Calculated properties

- Sc2MnO4 (#227): PBE ΔHf -2.89 eV per atom
- Gd2CuSb2 (P63/mmc): r²SCAN ΔHf -1.02 eV per atom
- Mg4Rb3Sb5O18 (#150): r2SCAN+rVV10 ΔHf -2.06 eV per atom
- InCa2Li (#225): r²SCAN ΔHf -0.39 eV per atom
- AuLi2Cl3 (#166): r²SCAN ΔHf -1.47 eV per atom
- CsNbF6 (P3m1): PBE0 ΔHf -3.32 eV per atom
- Pt3Ti2LiAs3 (#8): r²SCAN ΔHf -0.87 eV per atom
- CoCsCl4 (#15): r2SCAN+U ΔHf -1.24 eV per atom
- HfWF3 (Pmmm): r²SCAN ΔHf -1.70 eV per atom
- K2Mn(SeO3)2 (R-3m): r2SCAN+U ΔHf -1.61 eV per atom
- Th3Fe (Cmcm): LDA ΔHf -0.11 eV per atom
- NiTm3Ge4 (#146): PBE ΔHf -0.68 eV per atom
- MnMgK2F6 (#123): r2SCAN+U ΔHf -3.31 eV per atom
- Mn2GeO6 (#14): r²SCAN ΔHf -1.94 eV per atom
- HfBaCl6 (#84): r2SCAN+rVV10 ΔHf -2.50 eV per atom
- barium pyrosulfate (#44): HSE06 ΔHf -1.79 eV per atom
- Al3Fe4Mn3V2 (#164): r²SCAN ΔHf -0.18 eV per atom
- Y4NiGa12 (Im-3m): r²SCAN ΔHf -0.59 eV per atom
- GaCs2H4I (#11): r²SCAN ΔHf -0.64 eV per atom
- Mn3Mo2Si (#194): r²SCAN ΔHf -0.15 eV per atom
- SnNiMgLi (#216): r²SCAN ΔHf -0.34 eV per atom
- RuCaSi (#129): r2SCAN+rVV10 ΔHf -0.70 eV per atom
- iron aluminate (#141): r²SCAN ΔHf -2.72 eV per atom; vs lab value: FeAl2O4 (hercynite, Fd-3m): formation enthalpy = -1966.5 kJ/mol, or -2.9116 eV/atom (298 K)
- Tl4OBr2 (#139): r2SCAN+rVV10 ΔHf -0.67 eV per atom
- CrAgRb2Cl6 (#164): r2SCAN+rVV10 ΔHf -1.72 eV per atom
- VPbRbO4 (#2), spin polarisation off: r²SCAN ΔHf -2.18 eV per atom
- Mn4Li3O8 (#12): r²SCAN ΔHf -2.15 eV per atom
- sodium tetrachlorogallate (#19): r2SCAN+rVV10 ΔHf -1.69 eV per atom
- VS2Br2 (#12): r2SCAN+rVV10 ΔHf -0.81 eV per atom
- Se15Br2Cl2 (#5): r2SCAN+rVV10 ΔHf -0.06 eV per atom
- Gd2C6P (#164): r²SCAN ΔHf -0.47 eV per atom
- Cm6WO12 (#148): r²SCAN ΔHf -3.34 eV per atom